| Crystal | Symmetry | Theory | Result |
|---|---|---|---|
| rhombohedral NaPu2F7 | #166 | r2SCAN+U | principal component of the electric field gradient at the sodium site 0.39 ×10²¹ V/m²; asymmetry parameter η of the Na EFG tensor 0.00; size of the Na NMR quadrupolar coupling C_Q 0.984 MHz; highest NQR transition frequency for Na 0.492 MHz |
| orthorhombic Ag3VO4 | #31 | r2SCAN | principal component of the electric field gradient at the vanadium site -1.05 ×10²¹ V/m²; asymmetry parameter η of the V EFG tensor 0.49; size of the V NMR quadrupolar coupling C_Q 1.33 MHz; highest NQR transition frequency for V 0.277 MHz |